| compound | case | method | remark | result |
|---|---|---|---|---|
| yttrium substituted on the hafnium site at the 180° domain wall on (010) in ferroelectric Pca2_1 HfO2 | tetragonal order reversed and polar layers in registry across the DW (local Pbca structure), defect charge -1, site (0, 0, 0) of the nonpolar reference cell, 1 defect/53 Å² of DW, DW propagation by O displacement across the cation plane | r2SCAN+rVV10 | not checked against measurements; uncorrected for its images' field, which can attract the wall | easier-direction activation barrier for a domain-wall step across the defect 0.909 eV; domain-wall step barrier through the defect, harder direction 0.952 eV; overall barrier to wall passage through the defect, lower-barrier direction 0.910 eV; overall barrier to wall passage through the defect, higher-barrier direction 0.952 eV |
| bare Ru(0001) versus 4H-SiC(0001), with one OH on each top Si atom | initial uptake of tricarbonyl(trimethylenemethane)ruthenium with no inhibitor, 10 Pa precursor partial pressure | transition-state theory on r2SCAN+rVV10 (no better than guessing on published processes) | this method missed its lab check on sticking probabilities; first steps on ideal surfaces, not a film's selectivity; this approach missed its lab check on selectivity; uptake on Ru(0001) may be too high; uptake on hydroxylated SiC may be too high | orders of magnitude in uptake-rate ratio, Ru(0001) over hydroxylated SiC, at 150 °C 21.2; orders of magnitude in uptake-rate ratio, Ru(0001) over hydroxylated SiC, at 250 °C 17.8; orders of magnitude in uptake-rate ratio, Ru(0001) over hydroxylated SiC, at 350 °C 15.6 |
| isolated neutral Sr–Pb atom pair | CM-frame energies, classical scattering off the repulsive wall of the lowest electronic state found | scalar-relativistic PBE0 | not checked against measurements | momentum-transport cross section for collisions at 100 eV 5.79 Å²; momentum-transport cross section for collisions at 300 eV 3.62 Å²; momentum-transport cross section for collisions at 1000 eV 2.04 Å²; momentum-transport cross section for collisions at 3000 eV 1.12 Å² |
| amorphous InGaZnO4 generated with a cooling rate of 270 K/ps | Ga atom (bonded to 4 O at 1.83 to 1.91 Å) (the lower in coupling of 2 such), no defects, quench #7 | r2SCAN meta-GGA | such values missed their lab check; a learned potential made the glass | ⁷¹Ga quadrupole coupling constant (C_Q) 18.3 MHz; asymmetry η_Q of the quadrupole coupling tensor 0.59 |